DFT results

* Y2Co3Ru (R-3m): r²SCAN electron occupation of the 4d subshell per yttrium atom 2.3, occupied Y 4d band center relative to the Fermi level -2.30 eV, electron occupation of the 3d subshell per cobalt atom 7.7, occupied Co 3d band center relative to the Fermi level -2.28 eV, electron occupation of the 4d subshell per ruthenium atom 7.4, occupied Ru 4d band center relative to the Fermi level -2.48 eV
* Ca2AgZnN (P21/m, #11): r²SCAN electron occupation of the 4d subshell per silver atom 9.9, occupied Ag 4d band center relative to the Fermi level -4.92 eV, electron occupation of the 3d subshell per zinc atom 10, occupied Zn 3d band center relative to the Fermi level -7.44 eV, electron occupation of the 2p subshell per nitrogen atom 4.9, occupied N 2p band center relative to the Fermi level -2.49 eV
* Pt6SnGe (P4/mmm, #123): r²SCAN electron occupation of the 5d subshell per platinum atom 9.0, occupied Pt 5d band center relative to the Fermi level -3.66 eV, electron occupation of the 5s subshell per tin atom 1.4, occupied Sn 5s band center relative to the Fermi level -8.50 eV, electron occupation of the 5p subshell per tin atom 2.4, occupied Sn 5p band center relative to the Fermi level -5.69 eV
* Eu3Sc2O7 (Cmc21): r²SCAN electron occupation of the 2p subshell per oxygen atom 4.9, occupied O 2p band center relative to the Fermi level -3.29 eV
* CoPtO4 (P21/c, #14): r2SCAN+U electron occupation of the 3d subshell per cobalt atom 7.1, occupied Co 3d band center relative to the Fermi level -3.19 eV, electron occupation of the 5d subshell per platinum atom 7.4, occupied Pt 5d band center relative to the Fermi level -4.85 eV, electron occupation of the 2p subshell per oxygen atom 4.9, occupied O 2p band center relative to the Fermi level -4.14 eV
* Rh7Ir3 (C2/m, #12): r²SCAN electron occupation of the 4d subshell per rhodium atom 8.1, occupied Rh 4d band center relative to the Fermi level -3.28 eV, electron occupation of the 5d subshell per iridium atom 7.8, occupied Ir 5d band center relative to the Fermi level -3.65 eV
* C8H6Br2HgN4 (P21/c): r2SCAN+rVV10 electron occupation of the 1s subshell per hydrogen atom 0.7, centre of gravity of the occupied H 1s states with respect to the top of the valence band -6.15 eV, electron occupation of the 4p subshell per bromine atom 5.5, centre of gravity of the occupied Br 4p states with respect to the top of the valence band -1.53 eV
* Ba4Bi5As2 (P2/m, #10): r2SCAN+rVV10 electron occupation of the 5p subshell per barium atom 6.0, occupied Ba 5p band center relative to the Fermi level -13.90 eV, electron occupation of the 6s subshell per bismuth atom 1.9, occupied Bi 6s band center relative to the Fermi level -10.56 eV, electron occupation of the 6p subshell per bismuth atom 3.8, occupied Bi 6p band center relative to the Fermi level -2.10 eV